First-principles data

wurtzite ZnO in P63mc, Sn on Zn's site
functional: DFT-r2SCAN
nearest-neighbour distance dNN of Sn (neighbour: O), charge +2: 1.96 angstrom
off-centre displacement of the Sn atom at charge +2: 0.02 angstrom